Calculated properties

We ran r2SCAN+D4 on BiLaOSe2 in P4/nmm, no. 129 and found that its theoretical lowest direct bandgap is 0.90 eV. When the potassium rhodium indium hydride K2RhInH6 in Fm-3m, no. 225 is calculated with DFT-HSE06, the theoretical lowest direct bandgap is 0.92 eV. We ran optB88-vdW on demicheleite-(Cl) (BiClS) in Pnma, no. 62 and found that its theoretical lowest direct bandgap is 1.89 eV. Measurements on it find a band gap of 1.89 eV (SbSI type). We ran DFT-HSE06 on YAgSe2 in P-3m1 and found that its theoretical lowest direct bandgap is 2.33 eV. When BMg2NbO6 in Pnma, no. 62 is calculated with DFT-HSE06, the theoretical lowest direct bandgap is 5.46 eV. When NbO5P in P-1, no. 2 (spin-unpolarized) is calculated with DFT-r2SCAN, the theoretical lowest direct bandgap is 2.48 eV. We ran DFT-HSE06 on the lanthanum scandium sulfide LaScS3 in Pnma, no. 62 and found that its theoretical lowest direct bandgap is 2.79 eV. We ran DFT-r2SCAN on the beryllium phosphide BeP in C2/m, no. 12 and found that its theoretical lowest direct bandgap is 1.87 eV.